First-principles data

1. anti-CdI2-type Ti2O in P-3m1, (11-20) surface, 7.4 Å film: SevenNet-l3i5 (machine-learned potential) surface energy σ 1.40 J m⁻²
2. GaAl<sub>2</sub>PAs<sub>2</sub> in No. 44, (010) surface, t<sub>film</sub> = 6.0 Å: PBE+D3(BJ) surface energy σ 1.05 J m⁻²
3. eta2-AlCu in C2/m, (100) surface, 10.9 Å film: PET-OMAD-S (machine-learned potential) surface energy σ 1.67 J m⁻²
4. AuCu<sub>2</sub>Sn in No. 63, (001) surface, t<sub>film</sub> = 8.8 Å: GGA-PBE (remark: doubtful: it includes the strain energy of another functional's geometry) surface energy σ 0.63 J m⁻²
5. NaLiH<sub>4</sub>N<sub>2</sub> in No. 43, (010) surface, t<sub>film</sub> = 6.3 Å: GGA-PBEsol surface energy σ 0.21 J m⁻²
6. YTi<sub>2</sub>Ga<sub>4</sub> in No. 139, (101) surface, t<sub>film</sub> = 8.3 Å: PET-OMAD-S (machine-learned potential) surface energy σ 1.37 J m⁻²
7. L10 AuCu in No. 123, (110) surface, t<sub>film</sub> = 12.3 Å: r2SCAN meta-GGA (remark: doubtful: it includes the strain energy of another functional's geometry) surface energy σ 1.29 J m⁻²
8. α-Hf, (10-10) surface, t<sub>film</sub> = 21.9 Å: GGA-PBEsol surface energy σ 2.03 J m⁻²
9. VNbO4 in Imm2, (100) surface, 4.0 Å film: r2SCAN+rVV10 (remark: doubtful: it includes the strain energy of another functional's geometry) surface energy σ 0.56 J m⁻²
10. NiCuAl<sub>2</sub> in No. 123, (110) surface, t<sub>film</sub> = 4.1 Å: GGA-PBEsol (remark: doubtful: it includes the strain energy of another functional's geometry) surface energy σ 1.76 J m⁻²
11. PdAu in R-3m, (11-20) surface, 4.2 Å film: PET-OMat-S (machine-learned potential) surface energy σ 1.29 J m⁻²
12. ScBN<sub>2</sub> in No. 12, (001) surface, t<sub>film</sub> = 14.6 Å: GGA-PBE surface energy σ 0.47 J m⁻²
13. cubic PbF<sub>2</sub>, (111) surface, t<sub>film</sub> = 6.8 Å: GGA-PBEsol surface energy σ 0.21 J m⁻²
14. MgPtO<sub>2</sub> in No. 166, (11-20) surface, t<sub>film</sub> = 4.5 Å: MACE-MPA-0 (machine-learned potential) surface energy σ 0.96 J m⁻²
15. α-quartz SiO2 in P3121, (0001) surface, 5.5 Å film: GGA-PBEsol surface energy σ 2.39 J m⁻²; vs experiment: SiO2 (quartz, P3121): mean surface energy 0.78 J/m² (powder)
16. In<sub>3</sub>NPAs in No. 8, (010) surface, t<sub>film</sub> = 6.1 Å: r2SCAN meta-GGA surface energy σ 0.75 J m⁻²
17. AlB<sub>2</sub>N<sub>3</sub> in No. 119, (100) surface, t<sub>film</sub> = 8.1 Å: r2SCAN meta-GGA (remark: doubtful: it includes the strain energy of another functional's geometry) surface energy σ 2.17 J m⁻²
18. ordered Sn<sub>0.5</sub>Ge<sub>0.5</sub>S in No. 8, (010) surface, t<sub>film</sub> = 3.9 Å: PET-OMat-S (machine-learned potential) surface energy σ 0.10 J m⁻²
19. AgCuAu<sub>2</sub>Sn<sub>2</sub> in No. 71, (100) surface, t<sub>film</sub> = 8.1 Å: PET-MAD-S 1.6 (machine-learned potential) surface energy σ 0.82 J m⁻²
20. alpha-cristobalite-like CO<sub>2</sub> in No. 92, (001) surface, t<sub>film</sub> = 7.1 Å: r2SCAN meta-GGA surface energy σ -0.51 J m⁻²
21. VPtNi in No. 44, (110) surface, t<sub>film</sub> = 4.3 Å: PET-OMat-S (machine-learned potential) surface energy σ 1.96 J m⁻²
22. PdCoO<sub>2</sub> delafossite, (11-20) surface, t<sub>film</sub> = 7.2 Å: PBEsol+U (remark: doubtful: it includes the strain energy of another functional's geometry) surface energy σ 1.80 J m⁻²
23. MgC2 in I4/mmm, (001) surface, 14.1 Å film: GGA-PBE (remark: doubtful: it includes the strain energy of another functional's geometry) surface energy σ 0.97 J m⁻²
24. AlSb in F-43m, (110) surface, 8.7 Å film: SevenNet-l3i5+D3(BJ) (machine-learned potential) surface energy σ 0.68 J m⁻²